bixbyite In₂O₃ (Ia3̄), complex formed by a gallium dopant on an indium site and an indium vacancy, charge 0, spin 1/2, on the In site with 6 O at a mean 2.19 Å and the In site with 6 O at a mean 2.19 Å, about C1 symmetry, nucleus: In with 6 O at 2.10 to 2.47 Å, 3.33 Å from the atom with the most spin / DD-PBE0 on HSE06 geometries (remark: the isotropic part lacks core polarization) / isotropic ¹¹⁵In hyperfine coupling a -30.0 MHz / axial ¹¹⁵In hyperfine coupling b (A∥ = a + 2b) 0.72 MHz
GaInO₄Zn (P2/m), rhenium dopant on a gallium site, Ga and Zn ordered in rows, charge +3, spin 1/2, about Cs symmetry, nucleus: In with 6 O at 2.11 to 2.36 Å, 3.72 Å from the atom with the most spin, mean of 2 alike / HSE06 (remark: the isotropic part lacks core polarization) / isotropic ¹¹⁵In hyperfine coupling a 11.3 MHz / axial ¹¹⁵In hyperfine coupling b (A∥ = a + 2b) 1.19 MHz